MEAM (force field) run on Mn₃Co intermetallic in Pm-3m finished: transverse elastic wave velocity in the polycrystal = 2.451 km/s, Debye temperature from elastic constants = 360.2 K
MACE-MPA-0 (machine-learned potential) run on scandium aluminum oxide (Sc₃AlO₆) in R3 finished: transverse elastic wave velocity in the polycrystal = 4.816 km/s, Debye temperature from elastic constants = 717.4 K